DFT results

Task: estimate the SOGGA11 result for substitutional Pb on the Ru site in intermetallic RuSn2 (I4/mcm) (1 out of 8) (remark: doubtful: it includes the strain energy of another functional's geometry).
Answer: substitution energy 1.46 eV

Q: What does DFT (r2SCAN) give for substitutional Ag on the Ca site in calcium titanium antimonide (CaTiSb2) (R3m) (1 out of 7)?
A: The substitution energy is 2.57 eV.

Task: estimate the hybrid DFT (HSE06) result for Ge substituting for Sb (site 2 of 3) in Ba2PdCu3Sb4 (C222) (1 in 12) (remark: doubtful: it includes the strain energy of another functional's geometry).
Answer: substitution energy 0.56 eV

Task: estimate the DFT (r2SCAN) result for substitutional Zr on the Sc site (site 3 of 3) in yttrium scandium indium nitride (Y2Sc3In2N7) (R3m) (1 out of 9) (remark: doubtful).
Answer: substitution energy 0.23 eV

Q: What does SevenNet-0 (machine-learned potential) give for substitutional Cd on the Ti site in LiNbO3-type TiZnO3 (R3c) (1 out of 8)?
A: The substitution energy is 8.74 eV.

Q: What does DFT-PBEsol give for substitutional vanadium on the Ti site in titanium nitride (Ti4N5) (I4/m) (1 out of 16)?
A: The substitution energy is 1.31 eV.

Task: estimate the hybrid DFT (HSE06) result for substitutional S on the O site in barium iron niobium oxide (Ba2FeNbO6) (Fm-3m) (1 out of 24) (remark: not the ground state; doubtful: it includes the strain energy of another functional's geometry).
Answer: substitution energy 3.69 eV

Task: estimate the hybrid DFT (HSE06) result for substitutional Zn on the S site in 2H-GaS (1 out of 16) (remark: doubtful: it includes the strain energy of another functional's geometry).
Answer: substitution energy 3.99 eV